Calculated properties

LDA gives ferroelectric orthorhombic (Pca2_1) Hf₀.₇₅Zr₀.₂₅O₂ with 6.25% uncompensated oxygen vacancies (per O site) (stress-free, Hf₂₄Zr₈O₆₀ SQS supercell, one configuration) (remark: not checked against measurements) an orientationally averaged static dielectric constant, clamped cell of 23.2, a mean electronic dielectric constant of 6.47, an εaa(0) at fixed strain, a being the long axis of 20.5, a static dielectric constant along b at fixed strain of 25.3 and an εcc(0) at fixed strain, c being the polar axis of 23.7.